Cl(Si) in β-MoSi2 [No. 180] was studied in DD-RSH-CAM (remark: this charge state isn't settled), where its nearest-neighbor Cl-Mo distance (charge state -1) equals 2.43 angstrom, its Cl dopant offset from the lattice site at q = -1 equals 0.32 angstrom, its nearest-neighbor Cl-Mo distance (charge state -3) equals 2.36 angstrom and its Cl dopant offset from the lattice site at q = -3 equals 0.33 angstrom.
Within DD-RSH-CAM, Cl(S) in molybdenite (MoS2) [No. 194] is found to have a nearest-neighbor Cl-Mo distance (charge state 0) of 2.45 angstrom, a Cl dopant offset from the lattice site at q = 0 of 0.22 angstrom, a nearest-neighbor Cl-Mo distance (charge state -1) of 2.50 angstrom and a Cl dopant offset from the lattice site at q = -1 of 0.24 angstrom.